First-principles data

DFT-r2SCAN run on Sc₂SbSe (No. 123) finished: ΔE_f = -1.46 eV atom⁻¹